Within DFT-r2SCAN, tetragonal PuAgAsO in No. 129 is found to have a distance between the nearest plutonium and oxygen atoms of 2.33 Å and a distance between the nearest silver and arsenic atoms of 2.71 Å.
Within r²SCAN+rVV10, monoclinic Cd(NH3)2Br2 in No. 12 is found to have a Br 4p orbital occupancy per atom of 5.7 and a VBM-referenced center of mass of the occupied Br 4p partial DOS of -0.92 eV.
Within r²SCAN+SOC, cubic RaPb3Cl8 in No. 221 is found to have a valence-band split-off energy of 0.017 eV, a spin splitting of the valence band of 0.00 meV, a linear spin-splitting coefficient for holes of 0.00 eV Å, a spin splitting Δ_CB of 0.00 meV and a spin-splitting parameter α of the conduction band of 0.00 eV Å.
Within r²SCAN+U, cubic Sr2NiIrO6 in No. 225 is found to have an absolute local spin moment on Ni including SOC of 1.72 μB, an absolute local spin moment on Ir including SOC of 1.09 μB and an absolute local spin moment on O including SOC of 0.19 μB.
Within DFT-r2SCAN, CaMg4 in Immm is found to have an EFG tensor eigenvalue V_zz for Ca of -0.72 ×10²¹ V/m², a (V_xx − V_yy)/V_zz at the Ca site of 0.32, a Ca quadrupolar coupling constant C_Q (absolute value) of 0.708 MHz and a position of the highest-frequency peak in the calcium NQR spectrum of 0.150 MHz.
Within r²SCAN+rVV10, monoclinic TlYCl4 in No. 15 is found to have a splitting of the top two valence bands of 0.22 eV.
Within DFT-r2SCAN, monoclinic La2Bi2O7 in No. 4 is found to have an elastic constant C11 of 157 GPa, an elastic constant C12 of 77.6 GPa, an elastic constant C13 of 68.3 GPa, an elastic constant C22 of 173 GPa, an elastic constant C23 of 88.9 GPa and an elastic constant C33 of 163 GPa.
Within DFT-r2SCAN, orthorhombic Nb6WIr in No. 38 is found to have a small-sphere absorption in water over the 400–700 nm range of 12 μm²/μm³ and a small-sphere absorption in water over the 700–1350 nm range of 2.9 μm²/μm³.